Q: What does r2SCAN give for As1 Co2 N1 Sr1 [#63]?
A: The resistivity times mean free path along worst axis is 37.0 ×10⁻¹⁶ Ω m².

Task: estimate the r²SCAN+rVV10 shifted to the HSE06 gap result for C14H12O8SZn [#13].
Answer: refractive index at long wavelengths 1.79, electronic permittivity 3.20, refractive index at 589 nm 1.84, birefringence at long wavelengths 0.155, birefringence at 589 nm 0.168 and Abbe number 21